Relaxed structures from a DFT study of K on Y's site in YAl3N4 (Cm)

They can include metastable forms and reference structures, such as a clean host or a free molecule. Learned potentials proposed many of the starting structures, and made any amorphous part.

A periodic cell (Al27KN36Y8, charge +3, atomic moments summing to 0.7 μB), relaxed in r2SCAN with forces of up to 0.20 eV/Å left:
72
Lattice="0 -9.8123 0 9.1326 0 5.0285 -8.6343 -4.9061 5.0669" pbc="T T T"
Y -0.008 -6.859 0.21
Y -0.011 -2.958 0.203
N -0.437 -10.422 1.048
N -0.444 -9.217 1.045
N 0.174 -4.907 1.092
Al 1.856 -4.905 1.981
Al -1.326 -4.907 2.239
Al -1.666 -11.302 2.428
Al -1.672 -8.326 2.427
Al 2.689 -8.204 2.433
Al 2.69 -1.605 2.432
N -1.064 -6.672 3.03
N -1.066 -3.146 3.036
N 4.476 -8.076 3.456
N 4.475 -1.738 3.457
N -1.334 -9.812 3.558
N 4.723 -4.907 3.568
N 6.671 -9.811 3.699
N 1.398 -8.255 3.811
N 1.294 -4.907 3.824
N 1.396 -1.557 3.808
N -4.797 -9.81 4.015
N 7.241 -6.586 4.045
N 7.237 -3.224 4.04
N -4.4 -13.071 4.141
N -4.402 -6.549 4.14
Al 0.504 -6.622 4.186
Al 0.504 -3.193 4.187
Al 0.416 -9.812 4.439
Al -5.54 -11.527 4.523
Al -5.539 -8.096 4.522
Al 6.196 -8.144 4.467
Al 6.195 -1.665 4.468
Al 6.361 -4.906 4.561
K -6.961 -4.922 4.768
Y -2.225 -12.916 5.037
Y -2.23 -6.709 5.031
Y -2.899 -9.817 5.14
Al -4.393 -4.903 5.131
Y 3.15 -4.906 5.134
Y 3.157 -11.476 5.281
Y 3.163 -8.154 5.282
N -2.699 -4.908 6.112
N -0.053 -12.866 6.162
N -0.06 -6.759 6.159
N -5.793 -11.453 6.529
N -2.579 -11.415 6.494
N 5.816 -11.419 6.5
N 3.18 -9.816 6.549
N -5.793 -8.169 6.529
N -2.584 -8.213 6.487
N 5.81 -8.202 6.499
N 5.974 -4.905 6.543
N 0.124 -9.812 6.59
N 3.246 -6.482 6.587
N 3.25 -3.333 6.59
N -5.415 -4.903 6.723
Al -0.866 -11.359 7.188
Al 4.873 -9.813 7.215
Al -0.871 -8.266 7.182
Al -0.767 -4.91 7.185
Al 4.982 -6.471 7.263
Al 4.985 -3.337 7.264
Al 1.551 -6.57 7.356
Al 1.556 -3.249 7.363
Al -4.009 -11.346 7.587
Al -4.01 -8.281 7.586
Al 1.757 -9.816 7.726
Al -3.636 -4.906 7.744
N 0.94 -4.91 7.844
N 1.867 -11.578 8.607
N 1.867 -8.051 8.602

A periodic cell (Al54KN72Y17, charge +3, atomic moments summing to 0.7 μB), relaxed in r2SCAN with forces of up to 0.18 eV/Å left:
144
Lattice="-6.4205 -3.2708 -10.0826 -5.9223 -11.4476 0.0128 -11.8446 6.5415 0.0256" pbc="T T T"
Y -12.227 -11.73 -9.857
Y -18.194 0.281 -9.871
K -6.629 -3.266 -9.661
N -12.195 -6.612 -8.758
N -18.108 -4.851 -8.754
N -12.17 -3.303 -8.751
N -12.205 -9.96 -8.73
N -21.175 -8.178 -8.664
N -18.095 -8.158 -8.734
N -21.29 -4.876 -8.658
N -18.137 -1.49 -8.749
N -15.358 -0.033 -8.675
N -12.178 0.007 -8.75
N -15.446 -9.802 -8.605
N -9.541 -8.205 -8.642
N -15.448 -6.542 -8.622
N -9.452 -4.93 -8.63
N -15.456 -3.261 -8.638
N -9.453 -1.627 -8.609
Al -15.97 1.642 -8.069
Al -10.48 -9.836 -7.992
Al -16.411 -8.163 -7.999
Al -21.885 -6.555 -8.041
Al -10.507 -6.594 -7.991
Al -16.409 -4.904 -8.004
Al -10.483 -3.28 -7.986
Al -16.401 -1.626 -8.011
Al -10.499 0.046 -7.986
N -11.901 -13.029 -7.893
N -17.83 1.577 -7.896
Al -13.723 -9.808 -7.63
Al -19.485 -8.171 -7.56
Al -13.689 -6.562 -7.642
Al -19.545 -4.848 -7.615
Al -13.681 -3.296 -7.643
Al -19.64 -1.636 -7.631
Al -13.626 -0.046 -7.614
Al -7.877 -4.952 -7.45
Al -7.876 -1.596 -7.44
N -13.597 -4.926 -6.654
N -13.584 -1.668 -6.657
N -13.586 -8.191 -6.638
N -7.752 -6.611 -6.566
N -19.646 -6.505 -6.605
N -7.8 -3.277 -6.574
N -19.484 -3.243 -6.628
N -13.733 1.616 -6.619
N -13.679 -11.384 -6.542
N -5.358 -1.608 -6.456
N -17.211 1.602 -6.448
N -11.102 -3.28 -6.153
N -11.034 -9.802 -6.121
N -17.115 -8.179 -6.136
N -11.088 -6.545 -6.144
N -17.032 -4.931 -6.132
N -16.976 -1.648 -6.146
N -11.155 0.019 -6.146
Al -6.186 -3.273 -5.659
Al -12.052 -11.306 -5.596
Al -11.976 -8.168 -5.616
Al -6.125 -6.688 -5.614
Al -17.943 -6.531 -5.564
Al -11.989 -4.92 -5.633
Al -17.864 -3.28 -5.606
Al -11.986 -1.65 -5.628
Al -12.049 1.634 -5.576
Y -15.146 -8.155 -5.057
Y -9.09 -9.817 -4.992
Y -15.096 -4.915 -5.021
Y -15.055 -1.652 -5.019
Y -3.431 -1.611 -5.045
Y -9.278 0.037 -4.967
Y -15.301 1.627 -5.036
Y -9.229 -6.582 -4.943
Y -9.273 -3.279 -4.937
N -8.945 -11.492 -3.651
N -14.941 -6.554 -3.671
N -8.961 -4.929 -3.651
N -14.934 -3.278 -3.657
N -6.25 -3.271 -3.675
N -8.977 -1.615 -3.673
N -14.917 0.029 -3.708
N -9.003 1.699 -3.674
N -14.895 3.278 -3.739
N -12.208 -8.179 -3.573
N -8.936 -8.216 -3.605
N -18.141 -6.551 -3.557
N -6.267 -6.54 -3.606
N -12.223 -4.919 -3.579
N -18.143 -3.274 -3.57
N -12.239 -1.64 -3.595
N -6.27 -0.003 -3.611
N -12.23 1.643 -3.567
Al -13.215 -6.549 -2.969
Al -19.021 -4.925 -2.956
Al -7.255 -4.931 -2.953
Al -13.204 -3.281 -2.958
Al -7.274 -1.616 -2.972
Al -13.194 0.018 -2.973
Al -7.286 1.662 -2.972
Al -7.216 -8.198 -2.887
Al -13.176 3.275 -2.946
Al -10.467 -8.186 -2.555
Al -4.514 -3.278 -2.596
Al -10.475 -1.635 -2.558
Al -4.531 0.007 -2.563
Al -16.409 -6.518 -2.511
Al -10.46 -4.929 -2.544
Al -16.407 -3.301 -2.513
Al -16.366 -0.014 -2.533
Al -10.487 1.67 -2.543
N -10.333 -9.818 -1.563
N -10.304 -6.566 -1.564
N -4.385 -4.885 -1.623
N -10.339 -3.282 -1.596
N -4.42 -1.653 -1.613
N -10.35 0.002 -1.61
N -16.362 -4.906 -1.507
N -16.319 -1.621 -1.504
N -10.411 3.273 -1.5
N -2.041 -0.002 -1.195
N -13.778 -6.553 -1.111
N -7.797 -4.911 -1.082
N -13.777 -3.265 -1.103
N -7.834 -1.641 -1.109
N -13.754 0.014 -1.113
N -7.841 1.622 -1.12
N -7.712 -8.202 -0.987
N -13.674 3.291 -1.039
Al -14.686 -4.907 -0.64
Al -8.713 -3.285 -0.576
Al -2.828 -1.699 -0.587
Al -14.621 -1.609 -0.609
Al -8.733 -0.009 -0.595
Al -14.608 1.653 -0.565
Al -8.718 3.249 -0.62
Al -8.739 -9.751 -0.548
Al -8.675 -6.558 -0.543
Y -11.864 -6.527 0.001
Y -5.874 -5.02 0
Y -11.862 -3.24 0.005
Y -5.937 -1.685 -0.002
Y -11.836 0.099 0
Y -5.949 1.622 0.005

A periodic cell (Al54KN72Y17, charge +3, atomic moments summing to 2.1 μB), relaxed in r2SCAN with forces of up to 0.19 eV/Å left:
144
Lattice="-6.4205 -3.2708 -10.0826 -5.9223 -11.4476 0.0128 -11.8446 6.5415 0.0256" pbc="T T T"
Al -20.021 -8.174 -10.034
Y -18.174 0.479 -9.882
Y -12.262 -11.857 -9.834
N -18.279 -8.178 -9.032
N -6.757 -3.904 -8.943
N -6.75 -2.644 -8.944
N -12.175 -9.992 -8.819
N -12.27 -6.638 -8.762
N -12.273 -3.353 -8.8
N -18.085 -1.328 -8.777
N -12.178 -0.142 -8.75
N -15.535 -9.831 -8.716
N -15.562 -6.532 -8.708
N -18.078 -4.687 -8.737
N -15.452 -3.201 -8.653
N -9.546 -8.165 -8.635
N -21.312 -4.903 -8.593
N -9.605 -4.925 -8.566
N -9.597 -1.69 -8.58
N -15.371 0.047 -8.64
N -20.997 -8.172 -8.392
Al -16.468 -8.19 -8.184
Al -10.49 -9.823 -8.014
Al -10.581 -6.589 -7.994
Al -16.39 -4.797 -7.976
Al -10.62 -3.313 -8.002
Al -16.388 -1.54 -8.017
Al -10.509 -0.068 -7.969
Al -13.695 -9.872 -7.739
Al -13.746 -6.591 -7.661
Al -19.53 -4.706 -7.651
Al -19.595 -1.498 -7.687
Al -21.508 -6.531 -7.597
Al -7.968 -4.757 -7.556
Al -13.711 -3.313 -7.645
Al -7.972 -1.798 -7.596
Al -13.607 -0.14 -7.641
Al -15.614 1.657 -7.626
Al -19.201 -8.191 -7.402
N -13.5 -11.579 -6.923
N -7.56 -6.381 -6.76
N -13.658 -8.273 -6.673
N -19.649 -6.411 -6.68
N -19.478 -3.101 -6.676
N -13.663 -4.965 -6.647
N -13.543 -1.702 -6.627
N -13.714 1.525 -6.633
N -7.666 -3.255 -6.492
N -17.346 -8.194 -6.401
N -11.068 -9.809 -6.185
N -11.134 -3.325 -6.156
N -16.925 -1.558 -6.175
N -4.996 -1.634 -6.206
N -16.854 1.689 -6.183
N -11.107 -6.58 -6.134
N -17.016 -4.868 -6.123
N -11.036 -0.019 -6.11
Al -11.932 -11.469 -5.741
Al -17.982 -6.447 -5.66
Al -17.874 -3.143 -5.652
Al -17.798 0.07 -5.669
Al -12.004 -8.216 -5.622
Al -12.011 -4.958 -5.625
Al -5.958 -3.233 -5.644
Al -11.94 -1.674 -5.588
Al -12.016 1.511 -5.571
Y -15.31 -8.128 -5.199
Y -9.124 -9.821 -5.06
Y -9.108 -6.565 -5.129
Y -8.952 0.046 -5.094
Y -9.248 -3.281 -4.988
Y -15.026 -1.673 -5.015
Y -15.096 -4.899 -4.943
Y -3.165 -1.628 -4.815
Y -15.055 1.594 -4.795
N -6.678 0.049 -3.941
N -18.202 -6.757 -3.778
N -8.934 -4.969 -3.76
N -9.036 -1.587 -3.764
N -9.126 1.767 -3.81
N -8.723 -11.368 -3.673
N -8.943 -8.169 -3.736
N -14.925 -6.628 -3.693
N -18.147 -3.062 -3.722
N -12.226 -8.184 -3.583
N -6.248 -6.497 -3.602
N -12.252 -4.94 -3.585
N -14.886 -3.267 -3.581
N -6.258 -3.229 -3.606
N -12.249 -1.673 -3.566
N -14.912 -0.115 -3.584
N -12.295 1.58 -3.573
N -14.879 3.244 -3.527
Al -7.293 -1.555 -3.08
Al -7.358 1.669 -3.102
Al -7.252 -8.109 -2.969
Al -7.228 -4.887 -3.023
Al -13.205 -6.563 -2.95
Al -13.17 -3.319 -2.881
Al -13.194 -0.08 -2.89
Al -13.17 3.207 -2.863
Al -16.534 -6.677 -2.774
Al -18.903 -4.81 -2.778
Al -10.441 -8.198 -2.661
Al -10.432 -4.945 -2.654
Al -16.506 -3.139 -2.72
Al -10.485 -1.594 -2.663
Al -10.494 1.659 -2.593
Al -4.565 -3.262 -2.536
Al -16.386 -0.057 -2.477
N -17.049 -4.919 -2.322
Al -3.765 0.046 -2.157
N -10.265 -3.274 -1.757
N -10.204 -6.563 -1.714
N -4.369 -4.911 -1.594
N -4.325 -1.649 -1.556
N -10.369 0.006 -1.632
N -10.25 -9.709 -1.527
N -10.421 3.342 -1.529
N -16.298 -1.73 -1.436
N -7.78 -4.889 -1.152
N -7.826 -1.59 -1.181
N -7.901 1.669 -1.2
N -2.13 0.025 -1.113
N -7.656 -8.177 -1.021
N -13.623 -6.511 -0.993
N -13.751 -0.019 -1.029
N -13.596 -3.29 -0.939
N -13.607 3.276 -0.947
Al -8.616 -6.553 -0.671
Al -8.659 -3.262 -0.736
Al -8.738 0.015 -0.64
Al -8.698 3.313 -0.605
Al -8.663 -9.749 -0.452
Al -14.586 -1.662 -0.509
Al -2.742 -1.657 -0.461
Al -14.611 1.657 -0.524
K -16.146 -4.87 -0.261
Y -11.561 -6.752 -0.072
Y -5.931 -1.727 -0.057
Y -5.969 1.532 -0.101
Y -5.886 -5.039 -0.028
Y -11.542 -3.025 -0.031
Y -11.813 0.256 0.001

A periodic cell (Al27KN36Y8, atomic moments summing to 1.5 μB), relaxed in r2SCAN:
72
Lattice="0 -9.8123 0 9.1326 0 5.0285 -8.6343 -4.9061 5.0669" pbc="T T T"
K -0.097 -9.806 0.089
N 0.133 -4.901 1.291
N 0.105 -8.033 1.548
N 0.108 -1.77 1.548
Al 1.889 -8.213 2.093
Al 1.838 -4.903 2.07
Al 1.89 -1.594 2.096
Al -1.345 -4.904 2.43
Al -1.445 -11.435 2.517
Al -1.444 -8.187 2.518
N -1.233 -6.537 3.44
N 4.714 -4.908 3.432
N -1.233 -3.271 3.441
N -1.249 -9.812 3.469
N 4.757 -8.135 3.46
N 4.756 -1.683 3.461
N 6.953 -9.813 3.84
N 1.255 -4.903 3.931
N 1.289 -11.436 3.973
N -4.639 -9.812 3.976
N 1.287 -8.184 3.971
N -4.681 -6.528 3.957
N -4.681 -3.283 3.959
Al -5.53 -11.455 4.469
Al 0.391 -9.811 4.478
Al -5.528 -8.171 4.468
Al 6.338 -8.114 4.536
Al 0.391 -6.552 4.467
Al -5.672 -4.906 4.457
Al 6.329 -4.906 4.468
Al 0.391 -3.256 4.468
Al 6.338 -1.698 4.536
Y 3.22 -8.192 5.017
Y -2.759 -6.534 5.049
Y 3.19 -4.908 5.031
Y 3.221 -1.626 5.02
Y -2.727 -9.815 5.097
Y -2.76 -3.287 5.052
N 3.365 -6.564 6.346
N -2.421 -4.912 6.335
N -2.568 -11.471 6.411
N 3.355 -9.814 6.38
N -2.566 -8.161 6.412
N -6.101 -4.904 6.371
N 3.365 -3.255 6.35
N -5.823 -11.448 6.527
N 0.088 -9.813 6.51
N -5.823 -8.172 6.527
N 6.01 -8.175 6.531
N 0.127 -6.571 6.487
N 6.015 -4.906 6.502
N 0.125 -3.244 6.489
N 6.008 -1.637 6.53
Al -0.856 -11.458 7.134
Al 5.033 -9.811 7.142
Al -0.855 -8.17 7.135
Al 5.031 -6.528 7.135
Al -0.731 -4.909 7.127
Al 5.031 -3.285 7.136
Al -4.051 -11.447 7.517
Al 1.867 -9.815 7.476
Al -4.051 -8.18 7.516
Al 1.877 -6.54 7.465
Al 1.876 -3.281 7.468
Al -3.362 -4.909 7.873
N 1.953 -4.911 8.341
N 2.005 -11.446 8.453
N 2.006 -8.186 8.453
N -1.396 -11.434 9.026
N -1.396 -8.19 9.027
Y 0.539 -11.478 10.065
Y 0.54 -8.136 10.065

A periodic cell (Al27KN36Y8), relaxed in r2SCAN with forces of up to 0.23 eV/Å left:
72
Lattice="0 -9.8123 0 9.1326 0 5.0285 -8.6343 -4.9061 5.0669" pbc="T T T"
N 0.125 -4.898 1.335
N 0.089 -8.062 1.473
N 0.085 -1.722 1.452
Al 1.818 -8.196 2.085
Al 1.828 -4.903 2.091
Al 1.809 -1.611 2.079
Al -1.401 -8.187 2.484
Al -1.351 -4.904 2.454
Al -1.395 -1.63 2.481
N 4.705 -4.905 3.444
N -1.227 -9.814 3.457
N 4.766 -8.13 3.465
N -1.242 -6.542 3.456
N -1.25 -3.274 3.462
N 4.768 -1.685 3.466
N 6.971 -9.813 3.849
N 1.279 -11.442 3.978
N -4.633 -9.814 3.985
N 1.281 -8.182 3.985
N -4.675 -6.538 3.966
N 1.262 -4.905 3.962
N -4.679 -3.277 3.967
Al -5.53 -11.449 4.483
Al 0.396 -9.813 4.484
Al -5.528 -8.18 4.482
Al 6.356 -8.117 4.548
Al 0.383 -6.555 4.471
Al -5.617 -4.908 4.457
Al 6.332 -4.905 4.477
Al 0.379 -3.258 4.472
Al 6.36 -1.696 4.552
Y 3.224 -8.204 5.005
Y 3.223 -1.619 5.002
Y -2.764 -13.085 5.066
Y -8.589 -11.471 5.075
Y -2.704 -9.815 5.084
Y -8.583 -8.135 5.07
Y -2.758 -6.544 5.06
Y 3.197 -4.91 5.053
N -2.448 -4.912 6.336
N -2.576 -11.453 6.42
N 3.348 -9.819 6.377
N -2.575 -8.173 6.418
N 3.365 -6.578 6.351
N -6.133 -4.902 6.366
N 3.362 -3.24 6.355
N -5.836 -11.449 6.531
N 0.08 -9.814 6.521
N -5.837 -8.173 6.53
N 6.001 -8.177 6.538
N 0.113 -6.572 6.506
N 6.001 -4.907 6.515
N 0.112 -3.243 6.509
N 6.001 -1.641 6.538
Al 5.035 -9.816 7.145
Al 5.041 -6.539 7.142
Al -0.764 -4.908 7.117
Al 5.041 -3.274 7.143
Al -0.87 -11.449 7.159
Al -0.869 -8.178 7.158
Al 1.865 -6.588 7.435
Al 1.864 -3.232 7.439
Al -4.062 -11.443 7.52
Al 1.857 -9.818 7.475
Al -4.062 -8.18 7.517
Al -3.346 -4.907 7.9
N 2.048 -4.913 8.236
N 2.004 -11.444 8.457
N 2.009 -8.191 8.452
N -1.395 -11.43 9.043
N -1.393 -8.195 9.043
K 0.522 -4.876 10.016

A periodic cell (Al54KN72Y17, atomic moments summing to 1.5 μB), relaxed in r2SCAN:
144
Lattice="-6.4205 -3.2708 -10.0826 -5.9223 -11.4476 0.0128 -11.8446 6.5415 0.0256" pbc="T T T"
Y -12.333 -8.199 -10.068
Y -12.369 -4.913 -10.058
Y -12.389 -1.628 -10.058
Y -18.247 0.112 -10.054
N -12.181 -9.87 -8.753
N -18.099 -8.167 -8.72
N -12.191 -6.557 -8.726
N -18.106 -4.879 -8.725
N -12.199 -3.271 -8.725
N -18.127 -1.581 -8.733
N -12.186 0.012 -8.729
N -15.433 -9.818 -8.604
N -21.327 -8.165 -8.57
N -9.53 -8.179 -8.619
N -15.44 -6.535 -8.604
N -21.338 -4.905 -8.586
N -9.53 -4.904 -8.627
N -15.449 -3.251 -8.61
N -9.512 -1.644 -8.627
N -15.432 0.02 -8.612
N -18.106 1.637 -8.646
N -12.139 -12.958 -8.46
Al -10.472 -9.825 -7.994
Al -16.4 -8.172 -7.984
Al -10.487 -6.547 -7.987
Al -16.405 -4.89 -7.985
Al -10.5 -3.285 -7.989
Al -16.423 -1.597 -7.992
Al -10.491 0.013 -7.987
Al -16.427 1.675 -7.978
Al -22.202 -6.56 -7.894
Al -13.665 -9.829 -7.632
Al -19.577 -8.175 -7.606
Al -13.678 -6.547 -7.62
Al -19.576 -4.886 -7.607
Al -7.733 -4.896 -7.625
Al -13.686 -3.264 -7.616
Al -7.821 -1.663 -7.565
Al -19.594 -1.611 -7.609
Al -13.679 0.015 -7.624
N -13.54 -8.195 -6.654
N -13.538 -11.459 -6.625
N -19.475 -6.529 -6.626
N -7.651 -6.536 -6.622
N -13.561 -4.908 -6.637
N -19.477 -3.254 -6.62
N -7.649 -3.27 -6.599
N -13.546 -1.625 -6.642
N -13.534 1.641 -6.632
N -11.044 -9.818 -6.123
N -16.968 -8.172 -6.117
N -11.058 -6.541 -6.123
N -16.976 -4.894 -6.118
N -11.058 -3.273 -6.125
N -16.982 -1.615 -6.121
N -5.072 -1.631 -6.062
N -11.038 -0.001 -6.121
N -16.968 1.65 -6.07
Al -11.921 -11.454 -5.591
Al -11.938 -8.18 -5.614
Al -17.85 -6.538 -5.612
Al -6.023 -6.524 -5.619
Al -11.95 -4.907 -5.607
Al -6.011 -3.267 -5.589
Al -17.855 -3.25 -5.611
Al -11.94 -1.632 -5.608
Al -11.929 1.639 -5.607
Y -9.116 -9.82 -5.022
Y -15.039 -8.184 -5.036
Y -9.139 -6.542 -5.021
Y -15.055 -4.896 -5.014
Y -9.15 -3.284 -5.002
Y -15.054 -1.61 -5.04
Y -9.119 -0.007 -5.021
Y -15.034 1.646 -5.021
Y -20.911 -6.527 -4.949
N -8.993 -8.187 -3.675
N -14.898 -6.555 -3.702
N -8.987 -4.919 -3.663
N -14.89 -3.237 -3.701
N -8.987 -1.638 -3.674
N -14.906 0.011 -3.672
N -8.986 1.633 -3.692
N -8.965 -11.426 -3.607
N -12.241 -8.176 -3.574
N -18.166 -6.545 -3.584
N -6.319 -6.543 -3.565
N -12.236 -4.903 -3.566
N -18.151 -3.253 -3.574
N -6.325 -3.273 -3.558
N -12.229 -1.629 -3.567
N -6.319 0.003 -3.57
N -12.237 1.639 -3.57
N -14.907 3.268 -3.65
Al -7.276 -8.175 -2.954
Al -19.036 -4.897 -2.971
Al -13.211 -6.537 -2.942
Al -7.281 -4.911 -2.936
Al -13.201 -3.26 -2.94
Al -7.284 -1.639 -2.936
Al -13.199 0.003 -2.937
Al -7.287 1.641 -2.947
Al -13.192 3.266 -2.926
Al -10.495 -8.167 -2.585
Al -16.375 -6.524 -2.565
Al -10.478 -4.908 -2.568
Al -16.363 -3.278 -2.571
Al -4.564 -3.281 -2.59
Al -10.475 -1.631 -2.57
Al -16.389 0.002 -2.564
Al -4.577 0.002 -2.57
Al -10.469 1.646 -2.578
N -16.249 -4.901 -1.665
N -10.402 -9.795 -1.583
N -10.349 -6.546 -1.584
N -4.426 -4.905 -1.599
N -10.355 -3.272 -1.585
N -16.267 -1.632 -1.578
N -4.463 -1.644 -1.599
N -10.354 0.005 -1.598
N -10.346 3.277 -1.612
N -2.134 0 -1.246
N -7.842 -8.188 -1.072
N -13.777 -6.537 -1.078
N -7.844 -4.907 -1.066
N -13.777 -3.265 -1.076
N -7.862 -1.632 -1.074
N -13.769 0.006 -1.07
N -7.865 1.639 -1.089
N -13.773 3.277 -1.063
Al -8.806 -9.757 -0.571
Al -8.732 -6.539 -0.559
Al -14.716 -4.903 -0.576
Al -8.741 -3.272 -0.559
Al -2.862 -1.69 -0.565
Al -14.645 -1.631 -0.56
Al -8.748 0.006 -0.569
Al -14.649 1.638 -0.551
Al -8.745 3.284 -0.575
K -6.089 -11.266 0.013
Y -5.904 -8.244 0.004
Y -11.862 -6.529 0.017
Y -11.86 -3.254 0.022
Y -11.843 0.044 0.019

A periodic cell (Al54KN72Y17, atomic moments summing to 1.5 μB), relaxed in r2SCAN:
144
Lattice="-6.4205 -3.2708 -10.0826 -5.9223 -11.4476 0.0128 -11.8446 6.5415 0.0256" pbc="T T T"
Y -18.343 -9.795 -10.054
Y -12.348 -4.922 -10.056
Y -12.36 -1.62 -10.062
Y -18.324 -6.539 -10.038
K -6.445 -3.279 -9.972
Y -18.26 -3.245 -10.047
N -12.162 -9.893 -8.778
N -17.941 -8.177 -8.753
N -18.108 -1.555 -8.758
N -21.584 -8.18 -8.74
N -12.177 -6.58 -8.732
N -18.068 -4.894 -8.711
N -12.198 -3.267 -8.73
N -12.162 0.025 -8.716
N -15.372 -9.838 -8.593
N -9.515 -8.189 -8.62
N -15.378 -6.523 -8.589
N -21.319 -4.928 -8.578
N -9.55 -4.908 -8.608
N -15.437 -3.245 -8.597
N -9.537 -1.645 -8.604
N -15.402 0.024 -8.589
N -12.189 -12.954 -8.506
N -18.122 1.5 -8.48
Al -16.251 -8.181 -8.052
Al -10.466 -9.847 -8.009
Al -10.487 -6.567 -7.988
Al -16.372 -4.89 -7.964
Al -10.508 -3.273 -7.98
Al -16.404 -1.592 -7.992
Al -10.465 0.004 -7.976
Al -16.336 1.683 -7.961
Al -22.249 -6.589 -7.95
Al -13.619 -9.852 -7.631
Al -13.639 -6.544 -7.609
Al -19.556 -4.895 -7.607
Al -7.863 -4.888 -7.586
Al -13.67 -3.261 -7.611
Al -7.845 -1.666 -7.59
Al -19.587 -1.616 -7.627
Al -13.64 0.005 -7.607
Al -18.869 -8.176 -7.215
N -13.515 -11.478 -6.637
N -13.558 -8.206 -6.642
N -19.361 -6.494 -6.581
N -7.641 -6.529 -6.641
N -13.535 -4.906 -6.64
N -19.446 -3.25 -6.647
N -7.652 -3.275 -6.612
N -13.517 -1.628 -6.625
N -13.446 1.598 -6.567
N -17.103 -8.178 -6.152
N -11.053 -9.824 -6.141
N -11.062 -6.558 -6.119
N -16.915 -4.856 -6.081
N -11.045 -3.285 -6.108
N -5.075 -1.659 -6.095
N -16.984 -1.6 -6.132
N -10.978 -0.035 -6.081
N -16.937 1.646 -6.07
Al -11.896 -11.476 -5.598
Al -11.948 -8.196 -5.597
Al -6.013 -6.515 -5.618
Al -11.935 -4.915 -5.601
Al -6.003 -3.273 -5.601
Al -17.851 -3.233 -5.593
Al -11.918 -1.652 -5.58
Al -17.815 -6.424 -5.482
Al -11.89 1.525 -5.483
Y -9.112 -9.799 -5.06
Y -15.115 -8.203 -5.075
Y -20.909 -6.556 -5.013
Y -9.139 -6.542 -5.024
Y -14.991 -4.886 -4.988
Y -9.136 -3.277 -4.985
Y -15.053 -1.601 -5.046
Y -9.042 -0.022 -4.996
Y -15.012 1.647 -5.019
N -9.003 -11.439 -3.73
N -9.02 -8.177 -3.685
N -14.927 -6.598 -3.729
N -9.021 -4.923 -3.655
N -14.904 -3.21 -3.697
N -14.908 0.013 -3.666
N -8.998 1.651 -3.695
N -14.912 3.267 -3.658
N -12.248 -8.181 -3.575
N -6.339 -6.536 -3.581
N -12.271 -4.911 -3.568
N -6.341 -3.283 -3.573
N -18.192 -3.243 -3.584
N -8.99 -1.647 -3.641
N -6.341 -0.004 -3.59
N -18.179 -6.54 -3.547
N -12.23 -1.633 -3.55
N -12.227 1.62 -3.528
Al -7.306 -8.175 -2.963
Al -13.235 -6.563 -2.95
Al -7.281 1.643 -2.951
Al -7.3 -11.426 -2.911
Al -7.302 -4.913 -2.937
Al -13.22 -3.257 -2.927
Al -7.27 -1.64 -2.923
Al -13.211 -0.014 -2.913
Al -13.21 3.272 -2.924
Al -10.502 -8.176 -2.575
Al -16.396 -6.522 -2.578
Al -10.508 -4.913 -2.55
Al -16.411 -3.273 -2.597
Al -4.57 -3.282 -2.597
Al -16.404 0.003 -2.57
Al -4.524 -0.002 -2.585
Al -10.456 1.635 -2.554
Al -10.482 -1.635 -2.549
N -16.272 -4.894 -1.722
N -10.403 -9.803 -1.598
N -10.394 -6.549 -1.562
N -4.439 -4.91 -1.603
N -10.383 -3.271 -1.558
N -4.478 -1.654 -1.619
N -16.281 -1.629 -1.591
N -10.347 0.003 -1.574
N -10.359 3.276 -1.597
N -2.074 0.001 -1.165
N -7.878 -8.184 -1.095
N -13.814 -6.54 -1.102
N -7.87 -4.913 -1.07
N -13.796 -3.269 -1.079
N -7.853 -1.637 -1.061
N -13.769 -0.004 -1.055
N -7.861 1.643 -1.085
N -13.792 3.274 -1.068
Al -8.768 -9.839 -0.597
Al -8.755 -6.559 -0.569
Al -14.775 -4.898 -0.583
Al -2.821 -4.907 -0.58
Al -8.746 -3.269 -0.559
Al -14.666 -1.643 -0.561
Al -2.843 -1.611 -0.613
Al -8.732 0.004 -0.555
Al -8.747 3.283 -0.577
Y -5.947 -8.265 -0.042
Y -5.933 -4.944 0.005
Y -11.866 3.358 -0.019

A periodic cell (Al27KN36Y8, charge -1, atomic moments summing to 0.7 μB), relaxed in r2SCAN with forces of up to 0.12 eV/Å left:
72
Lattice="0 -9.8123 0 9.1326 0 5.0285 -8.6343 -4.9061 5.0669" pbc="T T T"
N 0.125 -4.922 1.33
N 0.075 -1.715 1.389
N 0.128 -7.99 1.601
Al 1.773 -1.57 2.022
Al 1.919 -8.218 2.097
Al 1.832 -4.896 2.08
Al -1.436 -8.201 2.533
Al -1.347 -4.907 2.46
Al -1.35 -1.658 2.468
N 4.707 -4.905 3.439
N -1.249 -9.824 3.476
N 4.745 -8.132 3.46
N -1.239 -6.551 3.464
N -1.265 -3.299 3.484
N 4.767 -1.694 3.468
N 6.936 -9.809 3.829
N -4.686 -3.275 3.945
N 1.246 -11.436 3.952
N -4.636 -9.819 3.969
N 1.293 -8.184 3.983
N -4.669 -6.537 3.956
N 1.259 -4.906 3.95
Al -5.529 -11.454 4.47
Al 0.38 -9.814 4.476
Al -5.528 -8.176 4.472
Al 6.326 -8.122 4.528
Al 0.391 -6.556 4.476
Al -5.657 -4.908 4.47
Al 6.327 -4.902 4.472
Al 0.368 -3.261 4.466
Al 6.355 -1.696 4.547
Y 3.222 -8.208 5.028
Y 3.193 -4.909 5.044
Y 3.193 -1.63 4.975
Y -2.785 -13.094 5.064
Y -8.6 -11.454 5.058
Y -2.726 -9.827 5.089
K 9.044 -9.628 5.053
Y -8.594 -8.133 5.057
Y -2.762 -6.54 5.061
N 3.374 -6.577 6.346
N -2.428 -4.914 6.336
N 3.37 -3.238 6.333
N -2.561 -11.465 6.426
N 3.359 -9.842 6.373
N -2.569 -8.175 6.413
N -6.029 -4.887 6.388
N -5.808 -11.44 6.529
N 0.092 -9.818 6.52
N -5.829 -8.176 6.519
N 6.017 -8.186 6.528
N 0.126 -6.575 6.498
N 6.011 -4.911 6.506
N 0.128 -3.249 6.509
N 6.018 -1.648 6.533
Al -0.851 -11.46 7.145
Al 5.046 -9.842 7.133
Al -0.859 -8.178 7.149
Al 5.04 -6.536 7.136
Al -0.746 -4.914 7.128
Al 5.039 -3.27 7.128
Al -4.051 -11.439 7.522
Al 1.875 -9.818 7.484
Al -4.065 -8.178 7.51
Al 1.888 -6.549 7.48
Al 1.895 -3.281 7.468
Al -3.399 -4.918 7.86
N 2 -4.916 8.323
N 2.023 -8.193 8.448
N 2.003 -11.45 8.465
N -1.402 -11.44 9.036
N -1.407 -8.199 9.025
